Calculated properties

With PBE+D3(BJ), we obtain for hafnium trisulfide in P21/m an average distance between Hf and its 8 nearest neighbours of 2.606 angstrom.